Calculated properties

Q: What does DFT (PBEsol) give for Pd₃Pt₅P in Cmcm (wavelength: 633, thickness: 10)?
A: The yellowness (b*) is 4, the CIELAB chroma C*ab is 4, the solar absorption efficiency of a flat surface is 29 %, the luminous transmittance in daylight (10 nm film) is 21 %, the energy width of the hyperbolic regime is 0.00 eV and the polarization contrast in reflectance at 633 nm is 9 points.

Task: estimate the r2SCAN meta-GGA result for Mg2Pt2Al in I4/mmm (wavelength: 633, thickness: 10).
Answer: yellowness (b*) 3, CIELAB chroma C*ab 4, solar absorption efficiency of a flat surface 32 %, luminous transmittance in daylight (10 nm film) 30 %, energy width of the hyperbolic regime 0.00 eV and polarization contrast in reflectance at 633 nm 13 points

Task: estimate the DFT (PBEsol) result for AgAl₂ in I4/mmm (wavelength: 633, thickness: 10).
Answer: yellowness (b*) -2, CIELAB chroma C*ab 3, solar absorption efficiency of a flat surface 15 %, luminous transmittance in daylight (10 nm film) 14 %, energy width of the hyperbolic regime 0.00 eV and polarization contrast in reflectance at 633 nm 24 points

Q: What does r2SCAN meta-GGA give for Hg₂AuSbF₆ in R-3 (wavelength: 633, thickness: 10)?
A: The yellowness (b*) is 17, the CIELAB chroma C*ab is 17, the solar absorption efficiency of a flat surface is 39 %, the VLT of a 10 nm film is 93 % and the energy width of the hyperbolic regime is 2.64 eV.

Q: What does DFT (PBEsol) give for Ca₄ZrPt₂Ag₂ in I4/mmm (wavelength: 633, thickness: 10)?
A: The yellowness (b*) is 10, the CIELAB chroma C*ab is 11, the solar absorption efficiency of a flat surface is 36 %, the luminous transmittance in daylight (10 nm film) is 47 %, the energy width of the hyperbolic regime is 0.00 eV and the polarization contrast in reflectance at 633 nm is 11 points.

Q: What does DFT (PBEsol) give for Sr₂Zn₃ in Immm (wavelength: 555, thickness: 10)?
A: The yellowness (b*) is 11, the CIELAB chroma C*ab is 11, the solar absorption efficiency of a flat surface is 34 %, the luminous transmittance in daylight (10 nm film) is 37 %, the energy width of the hyperbolic regime is 0.00 eV and the polarization contrast in reflectance at 555 nm is 27 points.

Task: estimate the DFT (PBEsol) result for Ba₅Mg₃₀P₇ in P4/mmm (wavelength: 532, thickness: 10).
Answer: yellowness (b*) 15, CIELAB chroma C*ab 15, solar absorption efficiency of a flat surface 24 %, luminous transmittance in daylight (10 nm film) 48 %, energy width of the hyperbolic regime 0.00 eV and polarization contrast in reflectance at 532 nm 10 points

Q: What does r2SCAN meta-GGA give for Ni₅Te₄ in Pmm2 (wavelength: 633, thickness: 10)?
A: The yellowness (b*) is 12, the CIELAB chroma C*ab is 12, the solar absorption efficiency of a flat surface is 44 %, the luminous transmittance in daylight (10 nm film) is 40 %, the energy width of the hyperbolic regime is 0.00 eV and the polarization contrast in reflectance at 633 nm is 12 points.

Q: What does DFT (PBEsol) give for Zr3InN in Cmcm (wavelength: 633, thickness: 10)?
A: The yellowness (b*) is 3, the CIELAB chroma C*ab is 3, the solar absorption efficiency of a flat surface is 47 %, the luminous transmittance in daylight (10 nm film) is 24 %, the energy width of the hyperbolic regime is 0.00 eV and the polarization contrast in reflectance at 633 nm is 6 points.

Task: estimate the r2SCAN meta-GGA result for Li2BaBi2 in P4/nmm (wavelength: 633, thickness: 10).
Answer: yellowness (b*) -19, CIELAB chroma C*ab 21, solar absorption efficiency of a flat surface 49 %, VLT of a 10 nm film 71 % and energy width of the hyperbolic regime 1.19 eV

Q: What does DFT (PBEsol) give for CaMgZn in Pnma (wavelength: 350, thickness: 10)?
A: The yellowness (b*) is 7, the CIELAB chroma C*ab is 7, the solar absorption efficiency of a flat surface is 22 %, the luminous transmittance in daylight (10 nm film) is 42 %, the energy width of the hyperbolic regime is 0.00 eV and the polarization contrast in reflectance at 350 nm is 4 points.

Task: estimate the DFT (PBEsol) result for PtIrO4 in Fdd2 (wavelength: 633, thickness: 200).
Answer: yellowness (b*) 2, CIELAB chroma C*ab 5, solar absorption efficiency of a flat surface 63 %, luminous transmittance in daylight (200 nm film) 0.0 %, energy width of the hyperbolic regime 0.00 eV and polarization contrast in reflectance at 633 nm 5 points

Task: estimate the DFT (PBEsol) result for MgRh4Ir4 in I4/mmm (wavelength: 633, thickness: 10).
Answer: yellowness (b*) 1, CIELAB chroma C*ab 1, solar absorption efficiency of a flat surface 24 %, luminous transmittance in daylight (10 nm film) 12 %, energy width of the hyperbolic regime 0.00 eV and polarization contrast in reflectance at 633 nm 3 points

Task: estimate the r2SCAN meta-GGA result for Zr6RuTe2 in P-62m (wavelength: 633, thickness: 10).
Answer: yellowness (b*) 3, CIELAB chroma C*ab 3, solar absorption efficiency of a flat surface 42 %, luminous transmittance in daylight (10 nm film) 21 %, energy width of the hyperbolic regime 0.00 eV and polarization contrast in reflectance at 633 nm 2 points

Q: What does r2SCAN meta-GGA give for Hg9O in R-3m (wavelength: 633, thickness: 10)?
A: The yellowness (b*) is -10, the CIELAB chroma C*ab is 11, the solar absorption efficiency of a flat surface is 40 %, the luminous transmittance in daylight (10 nm film) is 36 %, the energy width of the hyperbolic regime is 0.00 eV and the polarization contrast in reflectance at 633 nm is 52 points.

Q: What does DFT (PBEsol) give for NiCu4Al2 in R-3m (wavelength: 800, thickness: 10)?
A: The yellowness (b*) is 7, the CIELAB chroma C*ab is 12, the solar absorption efficiency of a flat surface is 30 %, the luminous transmittance in daylight (10 nm film) is 44 %, the energy width of the hyperbolic regime is 0.00 eV and the polarization contrast in reflectance at 800 nm is 6 points.